Simulation summary

the Ca-first Sc₃Si₅/Si interface with 2/3 Ga in plane 2 and a doping concentration of 3 × 10²⁰ cm⁻³ was studied in LDA, where its n-type barrier height φBn equals 0.453 eV, its work per unit area to separate the interface into two free surfaces equals 2.39 J m⁻², its depth of the electron chemical potential in the slab's own bands equals 0.00 eV and its decimal logarithm of the specific contact resistivity ρc on the p-doped semiconductor equals -9.14 Ω cm².